Within GGA-PBEsol, TaRhP (space group Pnma) is found to have an electronic density of states near the Fermi level (within about 0.4 eV) of 0.589 states/eV per atom.
Within HSE, a C-for-B substitution in Sc₂NbB₆ (space group No. 191) (16.7% C-doped) (remark: doubtful: the average over energy may be far from the value at the Fermi level itself, and can even change the other way) is found to have an electronic density of states near the Fermi level (within about 0.4 eV) of 0.099 states/eV per atom.
Ta₅Ti₆NbAl₁₂ (space group No. 139) was studied in HSE, where its electronic density of states near the Fermi level (within about 0.4 eV) equals 0.464 states/eV per atom.
A neutral vacant Te site in a sheet of Ti₂SiAsTe₂ (24 atoms per supercell) was studied in HSE, where its electronic density of states near the Fermi level (within about 0.4 eV) equals 0.351 states/eV per atom.